the splitting of a free AlOF2 molecule into neutral AlF2 and O fragments was studied in PBE0-D3(BJ)//ωB97X-D3(BJ) (remark: not checked against measurements), where its BDE(0 K) equals 4.41 eV.
Within r2SCAN, an interstitial nitrogen atom (N_i) in Si (silicon) (charge -1, C2 symmetry, atom: the defect's N, with 2 Si as neighbours) is found to have a Si–N–Si bond angle of 141 °.
Within LDA, SrTiO3 in the perovskite structure with 1 Na and 1 F substituting for Sr and O, respectively, per 8 f.u. (lowest arrangement found, stress-free, space group Cm, pseudocubic axes a ≤ b ≤ c, single domain at 0 K and fixed strain) (remark: the same calculation in r2SCAN+rVV10 missed its lab check; seems to include a switch that may be irreversible; the cell is polar, so this may be a frozen ferroelectric's response; omits the quantum motion that keeps real SrTiO3 non-polar) is found to have an effective k value along a over ±1 MV/cm of 168, an a-axis polarisation induced by a field of 1 MV/cm in the less polarisable sense of 12.80 μC cm⁻², a stored energy density at 1 MV/cm along a (stiffer field polarity) of 4.49 J/cm³, an induced polarization along the a axis at 1 MV/cm for the softer field polarity of 16.69 μC cm⁻² and a stored energy density ∫E dP from 0 to 1 MV/cm along a, in the softer sense of 4.86 J/cm³.
Within PBEsol, the band of the bend of OH bonded to Si (the highest in wavenumber of 4 such; one mode per cell) at the reacting site before the step O-H* + HfCl4 → O-HfCl3* + HCl on amorphous SiO2 with 4.1 OH/nm² (1.5 nm² cell) (remark: not checked against measurements; one small patch, and a learned potential made the glass) is found to have an IR intensity per cell with the field normal to the surface of 20 km/mol.
Arsenic at the oxygen position (AsO) in m-zirconium dioxide (charge 0, spin 1/2, on the O site with 3 Zr at a mean 2.09 Å, about C1 symmetry, nucleus: O with 4 Zr at 2.18 to 2.27 Å, 2.81 Å from the atom with the most spin) was studied in HSE06 (remark: this charge is never the stable one), where its integrated p spin density inside the atomic PAW sphere equals 0.049 electrons.
Within ωB97M-V//ωB97X-D3(BJ), the unimolecular decomposition of the free AuCl(PH3) cation to Cl + Au(PH3)⁺ (remark: not checked against measurements) is found to have an E_diss at 0 K of 1.44 eV.
One H2 molecule in hydrogenated amorphous silicon (a-Si:H) containing 10% hydrogen (H12Si108 supercell) (at one cell's lowest site, centred 2.7 Å from the nearest atom of the undisturbed glass, closest contact H to H 2.37 Å, at rest) was studied in r2SCAN+rVV10 (remark: a learned potential made the glass), where its QTAIM charge of the molecule equals -0.02 e, its bond length r of the molecule equals 0.749 Å, its maximum atomic displacement of the glass equals 0.02 Å and its strain energy stored in the glass equals 0.00 eV.
Within r2SCAN+rVV10//rev-vdW-DF2, HF adsorbed on the Co (0001) facet (remark: the same calculation in rev-vdW-DF2 missed its lab check on binding energies) is found to have a Gibbs adsorption energy within the harmonic approximation at 200 °C and 10 Pa of 0.68 eV, a Gibbs adsorption energy within the harmonic approximation at 300 °C and 10 Pa of 0.85 eV and a Gibbs adsorption energy within the harmonic approximation at 400 °C and 10 Pa of 1.03 eV.
HBr* dissociation into Br* and H* on the Si-terminated (10-11) surface of hexagonal MoSi2 was studied in rev-vdW-DF2, where its length of the breaking Br-H bond in the transition state equals 1.60 Å, its ν_imag of the transition state (magnitude, slab frozen) equals 101 cm⁻¹, its Bader charge on the adsorbate in the transition state (net) equals -0.17 e and its ΔZPE‡ (forward) equals -0.05 eV.
Within r2SCAN+rVV10, P42/nmc-phase HfO2 whose cation sites are 12.5% Sc and whose anion sites are 6.25% F (stress-free, one quasi-random Hf28Sc4O60F4 cell) (remark: the tetragonal cell is distorted, and is tetragonal only on average) is found to have an effective coordination number of F of 2.5 and a mean bond distance of F to its bonded neighbours of 2.161 Å.
Potassium at the magnesium position (KMg) in MgO (magnesia) (charge -1, no free-carrier scattering, 1e20 defects/cm³) was studied in HSE06 (partly with r2SCAN force constants) + T-matrix and Boltzmann transport (remark: the same calculation in r2SCAN missed its lab check on dopants that give free carriers; the defect's scattering is probably a little low), where its lattice contribution to thermal conductivity at room temperature including boundary scattering with Lb = 20 nm equals 16.5 W m-1 K-1, its lattice contribution to thermal conductivity at room temperature including boundary scattering with Lb = 100 nm equals 25.8 W m-1 K-1 and its lattice contribution to thermal conductivity at room temperature including boundary scattering with Lb = 1000 nm equals 35.0 W m-1 K-1.
RuCl4/Al(CH3)3 thermal ALD of RuAl (RuCl4 dosed first) on Al-terminated RuAl(100) (doses: 10 Pa for 2 s then 100 Pa for 10 s, with 5 s purges) was studied in a mean-field microkinetic model on rev-vdW-DF2 (worse than guessing on published processes) (remark: this model missed its lab check; growth from the precursor alone may be false; saturation is unsure, as dense layers rebuild the surface; no growth of RuAl, with solid C favoured; that may be false, as this functional puts deposition too far uphill), where its net number of Al atoms deposited per unit area per cycle at 100 °C equals 0.00 atoms/nm² and its net number of Ru atoms deposited per unit area per cycle at 100 °C equals 0.00 atoms/nm².
In-site P in free-standing InSe single layer was studied in HSE06 (remark: such values missed their lab check), where its transition level ε(2+/1+) measured from the VBM equals 0.40 eV, its transition level ε(2+/1+) measured down from the CBM equals 1.87 eV, its (+2/+1) charge transition level relative to the vacuum level equals -6.03 eV, its transition level ε(1+/0) measured from the VBM equals 0.58 eV, its transition level ε(1+/0) measured down from the CBM equals 1.69 eV and its (+1/0) charge transition level relative to the vacuum level equals -5.85 eV.
SiF2 adsorbed on the Ir (111) facet was studied in optB88-vdW//rev-vdW-DF2 (remark: the same calculation in rev-vdW-DF2 missed its lab check on binding energies), where its Gibbs adsorption energy within the harmonic approximation at 200 °C and 10 Pa equals -1.80 eV, its Gibbs adsorption energy within the harmonic approximation at 300 °C and 10 Pa equals -1.55 eV and its Gibbs adsorption energy within the harmonic approximation at 400 °C and 10 Pa equals -1.29 eV.
Within r2SCAN+rVV10, Al–Y co-doped polar o-phase Hf0.5Zr0.5O2 (Pca2_1) with Al on 6.25% and Y on 6.25% of cation sites, compensated by vacancies on 3.12% of O sites (stress-free, one quasi-random Hf14Zr14Al2Y2O62 cell, single domain, axis 1 the long one and 3 along the polarization as counted from fluorite) is found to have a piezoelectric tensor component e33 at fixed internal coordinates of 0.56 C/m2, an internal-strain contribution to the piezoelectric constant e33 of -2.40 C/m2 and a frozen-ion elastic constant C33 of 434 GPa.
Within PBEsol + non-self-consistent spin-orbit coupling on rescaled r2SCAN geometries, a free-standing 0.55 nm diameter [110] nanowire of Au (Fm-3m) (4 atoms per repeat, 300 K, current along the wire) (remark: not checked against measurements) is found to have a G_ball (ΔEF = -0.2 eV) of 2.96 G₀, a G_ball (ΔEF = -0.1 eV) of 3.00 G₀, a G_ball (ΔEF = +0.1 eV) of 3.00 G₀ and a G_ball (ΔEF = +0.2 eV) of 3.03 G₀.
A boron–nitrogen divacancy (VB–VN) in zinc-blende boron nitride (charge +1, spin 1/2, about Cs symmetry) was studied in DD-PBE0 on HSE06 geometries, where its total spin-up minus spin-down population of the B atoms equals -0.02 electrons and its total spin-up minus spin-down population of the N atoms equals 1.02 electrons.
Within HSE06+rVV10 on r2SCAN+rVV10 geometries, Pd adatom on a free-standing 1T-ZrS2 monolayer with a nearest-neighbour S divacancy across the layer, one vacancy in the top and one in the bottom face (remark: the same calculation in r2SCAN+rVV10 missed its lab check; the empty opening is metastable) is found to have a −ΔE_ads at the most stable site, relative to the free atom of 4.33 eV, a transition-state energy relative to the isolated atom, for passage through the sheet of -3.27 eV, a relative energy of the deepest site (zero: adatom on pristine sheet) of -0.83 eV and an energy relative to an adatom on the pristine sheet at the transition state for passing through of 0.23 eV.
Within HSE06 ΔSCF on r2SCAN geometries, a vacancy of O next to interstitial H in HfZrO4 (Pc) (polar orthorhombic phase, Hf and Zr in alternate (001) planes, charge -1, on the O site with 2 Hf at 2.13 to 2.25 Å and 2 Zr at 2.13 to 2.26 Å, atom: Zr with 1 H at 2.08 Å and 6 O at 2.13 to 2.26 Å, 2.0 Å from the defect) (remark: such values missed their lab check, which had only other elements) is found to have a Zr 3d BE shift vs. pristine crystal of -1.86 eV.
Within r2SCAN, an O atom (bonded to 2 In and 2 Zn; 3.19 Å from the defect) at interstitial H (charge -1; as a hydroxyl; nearest metals Zn at 2.5 Å, Zn at 2.5 Å, Zn at 2.6 Å, In at 2.6 Å and In at 2.6 Å) in amorphous In-Zn-O with In:Zn = 1:1 (remark: not checked against measurements; a learned potential made the glass; metals trap two of the electrons, and in HSE06 such forms are almost never as stable as charge +1; without the cell's charged background, about 0.2 eV higher per unit of positive charge; with the core hole its sign may differ) is found to have an initial-state ΔBE(O 1s) vs. the O mean in the defect-free film of -0.04 eV and an initial-state O 1s core-level binding energy shift relative to the same atom in the defect-free structure of -0.28 eV.
Within PBEsol on r2SCAN geometries, one impact of a neutral 14.3 eV Xe atom on bare Pt(111) surface (incident at 45° from the normal, on a line that passes 1.37 Å from Pt at the top and 0.74 Å from Pt at the top, slab at 0 K, at the moment of the greatest force on the projectile) (remark: not checked against measurements; one trajectory, not a mean) is found to have a PE vs. resting slab + distant projectile of 4.54 eV.
The reaction GeH4(g) + H* → GeH3* + H2(g) (exchange with a surface group; the molecule's H atom bonds to the surface group's H atom, and the rest of the molecule stays on the surface) at a surface Al atom on AlN(0001):H (H on three top atoms in four, 1.00 nm² cell) was studied in ωB97M-V//r2SCAN+rVV10 (remark: not checked against measurements), where its adsorption energy of the reactant before it reacts (negative values mean binding) equals -1.00 eV, its reaction energy with both reactants and products at infinite separation equals -0.76 eV, its energy of the adsorbed products relative to the separated reactants, before desorption equals -1.17 eV and its desorption energy of the gas-phase product equals 0.42 eV.
An O atom (bonded to 2 In and 1 Ga at 1.83 to 2.18 Å) in amorphous InGaZnO4 (cooled at 3 K/ps) (defect-free, quenched sample 3) was studied in LAK on r2SCAN geometries (remark: such values missed their lab check; a learned potential made the glass), where its C_Q(¹⁷O) equals 4.09 MHz.
Within r2SCAN, scandium at the silicon position (ScSi) in β-silicon nitride (P6_3/m) (in its lowest form at each charge) (remark: not checked against measurements) is found to have a relaxation volume ΔV_rel of the 0 charge state of 12.2 Å^3.
Within RPBE on rescaled rev-vdW-DF2 geometries, Nb(110) with one top-layer Nb atom replaced by Pt (remark: the same calculation in rev-vdW-DF2 missed its lab check on pure metals) is found to have a Pt_Nb defect formation energy with chemical potentials from solid Pt and solid Nb of -1.83 eV and an E_seg (vs. equivalent site 4.6 Å deep, negative when this site is preferred) of 0.02 eV.
Within r2SCAN, an O atom (bonded to 3 In and 1 Ga; 3.84 Å from the defect) at interstitial H (charge -1; as H on metal; nearest metals Ga at 1.6 Å, In at 2.5 Å, In at 2.7 Å, Ga at 3.2 Å and Ga at 3.3 Å) in non-crystalline In–Ga–Zn oxide with [In]:[Ga]:[Zn] = 3:2:1 (remark: such values missed their lab check; a learned potential made the glass; usually not the lowest form at this charge; includes a lasting rearrangement of the glass) is found to have a C_Q(¹⁷O) of -2.34 MHz and a quadrupole asymmetry parameter η of 0.59.
the gas-phase dissociative electron attachment e⁻ + Hf(MeCp)(NMe2)2 → Hf(NMe2)2 + MeCp⁻ was studied in ωB97M-V//ωB97X-D3(BJ) (remark: not checked against measurements), where its reaction threshold energy from thermochemistry at 0 K equals 2.52 eV.
the gas-phase dipolar dissociation e⁻ + Se(CF3)Cl → SeCl⁻ + CF3⁺ + e⁻ was studied in CCSD(T)//ωB97X-D3(BJ) (remark: not checked against measurements), where its reaction threshold energy from thermochemistry at 0 K equals 9.13 eV.
a parallel bilayer of H-WTe2 on H-MoTe2 midway between AbA BcB and AbA CaC stacking (sites lettered from the bottom, anions in capitals, strained to a common lattice) was studied in rev-vdW-DF2 (remark: not checked against measurements; sensitive to the choice of valence shells), where its energy difference ΔE with respect to the AbA BcB stacking order equals 20.73 meV per unit cell and its interlayer spacing d (between the facing atomic planes) equals 3.598 Å.
Within r2SCAN+rVV10, Hf0.5Zr0.5O2 (polar orthorhombic Pca2₁) doped with Be on 3.12% of the cation sublattice and charge-balanced by vacancies on 1.56% of O sites ((111) film at -2% biaxial strain, one quasi-random Zr16Hf15BeO63 cell, single domain, axis 1 the long one and 3 along the polarization as counted from fluorite) (remark: not checked against measurements) is found to have a piezoelectric modulus e33 of -1.78 C/m2, a piezoelectric modulus e31 of -1.26 C/m2, a piezoelectric modulus e32 of -1.72 C/m2, a piezoelectric modulus e15 of -0.20 C/m2 and a piezoelectric modulus e24 of 0.68 C/m2.
Within HSE06 + Boltzmann transport with a constant mean free path, intermetallic La2Ir7 (R-3m) (r2SCAN structure) (remark: the same calculation in r2SCAN missed its lab check) is found to have an effective carrier density derived from the magnitude of the averaged Hall coefficient at 295 K of 3.17 ×10²² cm⁻³ and a μH(295 K) per nm of mean free path of 1.19 cm²/(V s).
C2H4* → CH2CH* + H* on Ru(0001) was studied in rev-vdW-DF2 (remark: not checked against measurements), where its energy change of the surface reaction, each species adsorbed on its own equals -0.31 eV.